Computed values

Re3Ga (Fm-3m) / HISS / calculated band gap: 0.00 eV
TaNbW2B2 (Pm) / PBEsol / calculated band gap: 0.00 eV
Ba3Be3AsP2H3 (R3) / r²SCAN+D3(BJ) / calculated band gap: 1.75 eV
CaCdZn2S4 (Amm2), +1.5% uniaxial strain along [100] / TASK / calculated band gap: 3.25 eV
Pd8TeS (P-4) / mBEEF / calculated band gap: 0.00 eV
WRu2Pt (P4/mmm) / PBEsol / calculated band gap: 0.00 eV
HfTiSn2C4 (P3m1), -2% biaxial strain in the (11-20) plane / HSE06 / calculated band gap: 1.78 eV
Rb2AcYS4 (P2/m) / r2SCAN / calculated band gap: 2.88 eV
palmierite-type Ba3Nb2O8 / DSH / calculated band gap: 7.60 eV
Li3AgBr2 (I4/mmm) / r²SCANh / calculated band gap: 0.80 eV
SnGe7Si4 (P1) / HSE06 / calculated band gap: 0.91 eV
RbCs2K2F5 (C2/m) / HSE06 / calculated band gap: 7.45 eV
Sr4SnTe5 (I4/mmm), +1.5% uniaxial strain along [001] / GW (G₀W₀@PBE) / calculated band gap: 1.21 eV
RuCu (Amm2) / PBEsol / calculated band gap: 0.00 eV
Hf2ZrGa3Al6 (Fmmm), biaxial ε∥ = -0.8%, (001) plane / r²SCAN+SOC / calculated band gap: 0.00 eV
Sn7Ge4Si (P3m1), biaxial ε∥ = +1.6%, (0001) plane / r2SCAN / calculated band gap: 0.00 eV